{"formula": "TlAgTiMg", "sg": "F-43m, #216", "case": "using the MgHfAgTl cell parameters", "xc": "PET-OMat-S (machine-learned potential)", "lowest optical phonon at the zone centre (negative if imaginary) [cm⁻¹]": 71.93}
{"formula": "CuPt-ordered GaInSb2", "sg": "R3m, #160", "case": "ε_[11-20] = +2%, uniaxial", "xc": "DFT (PBEsol)", "lowest optical phonon at the zone centre (negative if imaginary) [cm⁻¹]": 33.76}